DFT results

[DFT (r2SCAN)] (001) GeMnY surface [#129], 14.3 Å slab: density of states within about 0.2 eV of the Fermi level = 0.289 states/eV per atom, spin polarisation near the Fermi level = -47.97 %, largest spin moment on one atom = 4.016 μB
[DFT (r2SCAN)] V5Au [Cmmm], (100) surface, 4.4 Å film: density of states within about 0.2 eV of the Fermi level = 1.246 states/eV per atom
[r²SCAN+SOC] La3IrPd2Sn3 [P-62m]: density of states within about 0.2 eV of the Fermi level = 0.387 states/eV per atom
[DFT (r2SCAN)] Al2NbRh [#123]: density of states within about 0.2 eV of the Fermi level = 0.358 states/eV per atom, mean Fermi velocity = 5.182 10⁵ m/s